{"formula": "alpha-cristobalite SiO2 (101) surface carrying 4.9 × 10¹⁴ single silanols/cm²", "case": "band of the symmetric C-H stretch of CH3 bonded to Si (3 modes per cell) at the reacting site before the step O-SiMe3* + [AlMe2(OiPr)]2 → O-Al2Me3(OiPr)2* + SiMe4 (earlier: SiMe3(NMe2) binds at O-H and loses NMe2 as HNMe2), 1.6 nm² cell", "xc": "r2SCAN+rVV10", "remark": "not checked against measurements", "infrared intensity I⊥ (per cell, field perpendicular to the surface plane) [km/mol]": 2.2}
{"formula": "otherwise H-covered Si(110)", "case": "band of the Si-H stretch of SiH2 bonded to Cl and Ge (the higher in wavenumber of 2 such; one mode per cell) at the reacting site after the step SiH2Cl2(g) → SiH2Cl* + Cl* (at two bonded surface atoms (bare Si and bare Ge)), 1.3 nm² cell", "xc": "r2SCAN+rVV10", "remark": "not checked against measurements; the product may have lower forms", "infrared intensity I⊥ (per cell, field perpendicular to the surface plane) [km/mol]": 0.5}